ordered FeS₀.₅Se₀.₅ (P4mm) by rev-vdW-DF2 → density of states within about 0.2 eV of the Fermi level 0.630 states/eV per atom, mean Fermi velocity 2.726 10⁵ m/s
MnFe₂Si (Fm3̄m) by DFT (PBEsol) → density of states within about 0.2 eV of the Fermi level 1.003 states/eV per atom, mean Fermi velocity 1.307 10⁵ m/s, spin polarisation near the Fermi level 98.06 %, largest spin moment on one atom 2.430 μB, Drude plasma energy (mean over directions) 2.662 eV, resistivity times mean free path, ρλ (mean over directions) 12.09 10⁻¹⁶ Ω m²
ThCr2Si2-type BaPd₂As₂ by DFT (PBEsol) → density of states within about 0.2 eV of the Fermi level 0.455 states/eV per atom
WMoO₅ (Amm2), under biaxial strain of -1.5% in the (100) plane by DFT (PBE) → density of states within about 0.2 eV of the Fermi level 0.333 states/eV per atom, energy relative to the unstrained cell 11.67 meV/atom, mean in-plane stress, positive in tension -9.187 GPa
MoP (P6̄m2), uniaxially strained by +1.6% along [0001] by DFT (PBE) → density of states within about 0.2 eV of the Fermi level 0.397 states/eV per atom, mean Fermi velocity 6.125 10⁵ m/s, energy relative to the unstrained cell 4.404 meV/atom, uniaxial stress, positive in tension 5.986 GPa
CaPb2Sb2 (P-3m1) by DFT-LDA (remark: doubtful) → density of states within about 0.2 eV of the Fermi level 0.291 states/eV per atom
Ag₅Ge₂ (R3̄m) by RPBE → density of states within about 0.2 eV of the Fermi level 0.313 states/eV per atom
CdCuZnTe₃ (Imm2), uniaxially strained by +0.5% along [010] by DFT (PBE) → density of states within about 0.2 eV of the Fermi level 0.504 states/eV per atom
MoNbS₄, free-standing 2D crystal by PW91 → density of states within about 0.2 eV of the Fermi level 0.491 states/eV per atom
Ag3Zn3Ge2 (Pmm2) by DFT (PBEsol) → density of states within about 0.2 eV of the Fermi level 0.330 states/eV per atom
RhCo (P6̄m2), under biaxial strain of +2.4% in the (101̄0) plane by rSCAN → density of states within about 0.2 eV of the Fermi level 0.829 states/eV per atom, mean Fermi velocity 4.421 10⁵ m/s, spin polarisation near the Fermi level -51.82 %, largest spin moment on one atom 2.107 μB
PtSn4 (Ccce), +3% uniaxial strain along [001], other dimensions held by DFT (PBEsol) → density of states within about 0.2 eV of the Fermi level 0.304 states/eV per atom
La2ScTiO6 (Fm-3m), on the lattice of La2ScAlO6 by AM05 → density of states within about 0.2 eV of the Fermi level 0.361 states/eV per atom
ordered PtGe₀.₅Si₀.₅ (Pmc2₁), under biaxial strain of +2% in the (001) plane by PW91 → density of states within about 0.2 eV of the Fermi level 0.261 states/eV per atom
MnFeCo₃Ni₃ (R3̄m) by DFT (PBE) → density of states within about 0.2 eV of the Fermi level 1.133 states/eV per atom, spin polarisation near the Fermi level -17.37 %, largest spin moment on one atom 2.748 μB
HfPdAl (F4̄3m) by WC → density of states within about 0.2 eV of the Fermi level 1.791 states/eV per atom, mean Fermi velocity 1.508 10⁵ m/s